Simulation summary

| Compound | Theory | Remark | Result |
|---|---|---|---|
| Cl adatom on bare InP(110) | transition-state theory on HSE06//r²SCAN+rVV10 with r²SCAN+rVV10's prefactor | the same calculation in r2SCAN+rVV10 missed its lab check on barriers | hopping rate per path in the easiest direction at 25 °C 19000 s⁻¹; hopping rate per path in the easiest direction at 100 °C 750000 s⁻¹; hopping rate per path in the easiest direction at 250 °C 5.1e+07 s⁻¹; hopping rate per path in the easiest direction at 400 °C 5.2e+08 s⁻¹ |
| a single Ru adatom on Ag(111) under 3% of biaxial compression | transition-state theory on r²SCAN+rVV10 | not checked against measurements; only a scale, as the barrier is under 3 kT | hopping rate per path in the easiest direction at 25 °C 8.1e+11 s⁻¹; hopping rate per path in the easiest direction at 100 °C 9.3e+11 s⁻¹; hopping rate per path in the easiest direction at 250 °C 1.1e+12 s⁻¹; hopping rate per path in the easiest direction at 400 °C 1.2e+12 s⁻¹ |
| a single Co adatom on one layer of pseudomorphic Ru on Pt(111) | transition-state theory on PBEsol | not checked against measurements; the added element's arrangement is assumed | hopping rate per path in the easiest direction at 25 °C 140000 s⁻¹; hopping rate per path in the easiest direction at 100 °C 4.4e+06 s⁻¹; hopping rate per path in the easiest direction at 250 °C 2.3e+08 s⁻¹; hopping rate per path in the easiest direction at 400 °C 2e+09 s⁻¹ |
| lone Zn adatom on an octahedrally coordinated (1T) PtS₂ monolayer | transition-state theory on rev-vdW-DF2 with r²SCAN+rVV10's prefactor | the same calculation in r2SCAN+rVV10 missed its lab check on barriers; only a scale, as the barrier is under 3 kT | hopping rate per path in the easiest direction at 25 °C 1.9e+12 s⁻¹; hopping rate per path in the easiest direction at 100 °C 2.5e+12 s⁻¹; hopping rate per path in the easiest direction at 250 °C 3.6e+12 s⁻¹; hopping rate per path in the easiest direction at 400 °C 4.3e+12 s⁻¹ |
| adsorbed Ag monomer on Ni(111) stretched biaxially by 1.5% | transition-state theory on RPBE | not checked against measurements; only a scale, as the barrier is under 3 kT | hopping rate per path in the easiest direction at 25 °C 1.7e+11 s⁻¹; hopping rate per path in the easiest direction at 100 °C 2.4e+11 s⁻¹; hopping rate per path in the easiest direction at 250 °C 3.7e+11 s⁻¹; hopping rate per path in the easiest direction at 400 °C 4.7e+11 s⁻¹ |
| single Cr atom adsorbed on the bare (1̄11) surface of monoclinic ZrO₂ | transition-state theory on HSE06//r²SCAN+rVV10 with r²SCAN+rVV10's prefactor | the same calculation in r2SCAN+rVV10 missed its lab check on barriers; assumes that the spin changes freely along the path | hopping rate per path in the easiest direction at 25 °C 1900 s⁻¹; hopping rate per path in the easiest direction at 100 °C 220000 s⁻¹; hopping rate per path in the easiest direction at 250 °C 5.3e+07 s⁻¹; hopping rate per path in the easiest direction at 400 °C 1.1e+09 s⁻¹ |
| isolated Co atom on a graphene sheet under 1.5% in-plane biaxial tensile strain | transition-state theory on r²SCAN+rVV10 | this method missed its lab check on barriers; functionals disagree on its spin; only a scale, as the barrier is under 3 kT | hopping rate per path in the easiest direction at 250 °C 4.7e+11 s⁻¹; hopping rate per path in the easiest direction at 400 °C 8.1e+11 s⁻¹ |
| Fe adatom on bare GaN(101̄0) | transition-state theory on rev-vdW-DF2 with r²SCAN+rVV10's prefactor | the same calculation in r2SCAN+rVV10 missed its lab check on barriers; the adatom is metastable, as it's lower once it enters or rearranges the surface | hopping rate per path in the easiest direction at 25 °C 3.9e+07 s⁻¹; hopping rate per path in the easiest direction at 100 °C 3.7e+08 s⁻¹; hopping rate per path in the easiest direction at 250 °C 4.7e+09 s⁻¹; hopping rate per path in the easiest direction at 400 °C 2e+10 s⁻¹ |
| single Ru adatom on a monolayer of Ru adopting the in-plane lattice of Ta(110) | transition-state theory on r²SCAN+rVV10 | not checked against measurements; the adatom is partly embedded, or the surface buckles under it; the slab's magnetism may be an artefact; the clean slab's structure differs between functionals; the added element's arrangement is assumed; the prefactor is assumed, and may be tenfold off | hopping rate per path in the easiest direction at 25 °C 19000 s⁻¹; hopping rate per path in the easiest direction at 100 °C 1.2e+06 s⁻¹; hopping rate per path in the easiest direction at 250 °C 1.5e+08 s⁻¹; hopping rate per path in the easiest direction at 400 °C 2.4e+09 s⁻¹ |
| a single Au adatom on Cu(100) under 1.5% of biaxial tension | transition-state theory on r²SCAN+rVV10 | not checked against measurements | hopping rate per path in the easiest direction at 25 °C 37 s⁻¹; hopping rate per path in the easiest direction at 100 °C 5400 s⁻¹; hopping rate per path in the easiest direction at 250 °C 1.6e+06 s⁻¹; hopping rate per path in the easiest direction at 400 °C 3.6e+07 s⁻¹ |
| Zn adatom on Ti(0001) | transition-state theory on RPBE with PBEsol's prefactor | the same calculation in r2SCAN+rVV10 missed its lab check on barriers; only a scale, as the barrier is under 3 kT | hopping rate per path in the easiest direction at 250 °C 2.7e+11 s⁻¹; hopping rate per path in the easiest direction at 400 °C 4.4e+11 s⁻¹ |
| a single In adatom on Mo(211) | transition-state theory on RPBE with r²SCAN+rVV10's prefactor | the same calculation in r2SCAN+rVV10 missed its lab check on barriers | hopping rate per path in the easiest direction at 25 °C 4e+08 s⁻¹; hopping rate per path in the easiest direction at 100 °C 2.2e+09 s⁻¹; hopping rate per path in the easiest direction at 250 °C 1.5e+10 s⁻¹; hopping rate per path in the easiest direction at 400 °C 4.3e+10 s⁻¹ |
| H adatom on Pd(111) | transition-state theory on RPBE with PBEsol's prefactor | the same calculation in r2SCAN+rVV10 missed its lab check on barriers; the slab's magnetism may be an artefact; only a scale, as the barrier is under 3 kT | hopping rate per path in the easiest direction at 400 °C 1.1e+12 s⁻¹ |
| a single Bi adatom on Si(111), with one Cl on each top Si atom | transition-state theory on rev-vdW-DF2 | the same calculation in r2SCAN+rVV10 missed its lab check on barriers; a barrier under about 0.01 eV isn't resolved; the adatom is metastable, as it's lower once it enters or rearranges the surface; the prefactor is assumed, and may be tenfold off; only a scale, as the barrier is under 3 kT | hopping rate per path in the easiest direction at 25 °C 4.6e+12 s⁻¹; hopping rate per path in the easiest direction at 100 °C 6.1e+12 s⁻¹; hopping rate per path in the easiest direction at 250 °C 9.1e+12 s⁻¹; hopping rate per path in the easiest direction at 400 °C 1.2e+13 s⁻¹ |
| lone O adatom on an octahedrally coordinated (1T) PtSe₂ monolayer | transition-state theory on r²SCAN+rVV10 | this method missed its lab check on barriers; the prefactor is assumed, and may be tenfold off | hopping rate per path in the easiest direction at 25 °C 1.3e-09 s⁻¹; hopping rate per path in the easiest direction at 100 °C 3.7e-05 s⁻¹; hopping rate per path in the easiest direction at 250 °C 4.8 s⁻¹; hopping rate per path in the easiest direction at 400 °C 3500 s⁻¹ |
| isolated Pd atom on Ru(0001) precovered with 1 ML of fcc-site H | transition-state theory on r²SCAN+rVV10 | this method missed its lab check on barriers | hopping rate per path in the easiest direction at 25 °C 2.8e+06 s⁻¹; hopping rate per path in the easiest direction at 100 °C 4e+07 s⁻¹; hopping rate per path in the easiest direction at 250 °C 8.3e+08 s⁻¹; hopping rate per path in the easiest direction at 400 °C 4.4e+09 s⁻¹ |
| a single Au adatom on bare CoSi2(111), ending in a Si-Co-Si trilayer | transition-state theory on RPBE with r²SCAN+rVV10's prefactor | the same calculation in r2SCAN+rVV10 missed its lab check on barriers | hopping rate per path in the easiest direction at 25 °C 3.3e+06 s⁻¹; hopping rate per path in the easiest direction at 100 °C 6.7e+07 s⁻¹; hopping rate per path in the easiest direction at 250 °C 2.1e+09 s⁻¹; hopping rate per path in the easiest direction at 400 °C 1.4e+10 s⁻¹ |
| single Co adatom on Al(111) with Mg in a quarter of its top layer | transition-state theory on PBEsol with r²SCAN+rVV10's prefactor | not checked against measurements; the adatom is metastable, as it's lower once it enters or rearranges the surface; functionals disagree on its spin; the added element's arrangement is assumed | hopping rate per path in the easiest direction at 25 °C 0.00038 s⁻¹; hopping rate per path in the easiest direction at 100 °C 0.64 s⁻¹; hopping rate per path in the easiest direction at 250 °C 3100 s⁻¹; hopping rate per path in the easiest direction at 400 °C 340000 s⁻¹ |
| single Co adatom on monolayer h-BN under 3% of biaxial tension | transition-state theory on rev-vdW-DF2 with r²SCAN+rVV10's prefactor | the same calculation in r2SCAN+rVV10 missed its lab check on barriers; a closer site of lower spin may have been missed | hopping rate per path in the easiest direction at 25 °C 1.9e+10 s⁻¹; hopping rate per path in the easiest direction at 100 °C 5.5e+10 s⁻¹ |
| isolated S atom on pristine Pnma-NiSi(010) (b < a, c) | transition-state theory on RPBE with r²SCAN+rVV10's prefactor | the same calculation in r2SCAN+rVV10 missed its lab check on barriers; probably depends on the cell's size; the thin slab distorts; the surface is metastable, as it has a lower form | hopping rate per path in the easiest direction at 25 °C 14000 s⁻¹; hopping rate per path in the easiest direction at 100 °C 760000 s⁻¹; hopping rate per path in the easiest direction at 250 °C 7.3e+07 s⁻¹; hopping rate per path in the easiest direction at 400 °C 9.2e+08 s⁻¹ |
| a single Pt adatom on W(110) under 1.5% of biaxial tension | transition-state theory on PBEsol with r²SCAN+rVV10's prefactor | not checked against measurements | hopping rate per path in the easiest direction at 25 °C 16 s⁻¹; hopping rate per path in the easiest direction at 100 °C 2000 s⁻¹; hopping rate per path in the easiest direction at 250 °C 510000 s⁻¹; hopping rate per path in the easiest direction at 400 °C 1.1e+07 s⁻¹ |
| lone Na adatom on an octahedrally coordinated (1T) SnS₂ monolayer | transition-state theory on PBEsol with r²SCAN+rVV10's prefactor | the same calculation in r2SCAN+rVV10 missed its lab check on barriers; only a scale, as the barrier is under 3 kT | hopping rate per path in the easiest direction at 250 °C 2.3e+11 s⁻¹; hopping rate per path in the easiest direction at 400 °C 4e+11 s⁻¹ |
| a single Sn adatom on bare wurtzite ZnO(10-10) | transition-state theory on PBEsol with r²SCAN+rVV10's prefactor | the same calculation in r2SCAN+rVV10 missed its lab check on barriers; the adatom is metastable, as it's lower once it enters or rearranges the surface; assumes that the spin changes freely along the path; the prefactor is assumed, and may be tenfold off | hopping rate per path in the easiest direction at 25 °C 2.4e+09 s⁻¹; hopping rate per path in the easiest direction at 100 °C 1.3e+10 s⁻¹; hopping rate per path in the easiest direction at 250 °C 9.5e+10 s⁻¹; hopping rate per path in the easiest direction at 400 °C 2.8e+11 s⁻¹ |
| single Au adatom on Au(111) with the in-plane lattice expanded by 3% in both directions | transition-state theory on r²SCAN+rVV10 | not checked against measurements | hopping rate per path in the easiest direction at 25 °C 2e+09 s⁻¹; hopping rate per path in the easiest direction at 100 °C 7.7e+09 s⁻¹; hopping rate per path in the easiest direction at 250 °C 3.6e+10 s⁻¹ |